DFT results

[evGW0@r²SCAN] monoclinic TaInO₄: calculated minimum vertical band gap = 5.886 eV
[r²SCANh] MgScNO (space group P4/mmm), at 6 GPa: calculated minimum vertical band gap = 1.922 eV
[PBEsol] Ga₂In₂S₃Se (space group Cm, no. 8): calculated minimum vertical band gap = 0.896 eV
[DD-r²SCANH] Ba2SH2 (space group P-3m1): calculated minimum vertical band gap = 4.376 eV
[LDA] AlGaInAs₃ (space group C222₁, no. 20): calculated minimum vertical band gap = 0.594 eV
[PBEsol] orthorhombic InYO₃, under biaxial strain of +3% in the (001) plane: calculated minimum vertical band gap = 2.567 eV
[HSE06] CdK₂SiTe₄ (space group I4̄2m, no. 121): calculated minimum vertical band gap = 1.932 eV
[HSE06] YBaNO (space group P4/mmm, no. 123): calculated minimum vertical band gap = 0.923 eV
[PBEsol] AlB₂N₃ (space group P3m1, no. 156), under biaxial strain of +1% in the (112̄0) plane: calculated minimum vertical band gap = 3.880 eV
[HSE06] SnMgPSb (space group I2₁2₁2₁, no. 24): calculated minimum vertical band gap = 1.060 eV
[GW (G₀W₀@r²SCAN)] Ga₃InZn₂O₈ (space group R3̄m, no. 166): calculated minimum vertical band gap = 4.133 eV
[PBEsol] ZrLi₂RbKTe₄ (space group P2, no. 3): calculated minimum vertical band gap = 1.432 eV
[PBE0] ScBiS₃ (space group P2₁/m, no. 11), lattice fixed to that of BiInS₃: calculated minimum vertical band gap = 2.933 eV
[TASK] TeS₂ (space group C2, no. 5), strained +2.25% in shear between [001] and [010]: calculated minimum vertical band gap = 2.441 eV
[TASK] In₄P₃Sb (space group I4̄2m, no. 121): calculated minimum vertical band gap = 1.159 eV
[r²SCAN+SOC] In2GaTeSe2 (space group P3m1), -0.8% uniaxial strain along [11-20]: calculated minimum vertical band gap = 0.188 eV